DFT results

| Crystal | Symmetry | Functional | Magnetic moment per atom [μ_B/atom] |
|---|---|---|---|
| PrHI2 | P63/mmc | HSE12s | 0.5 |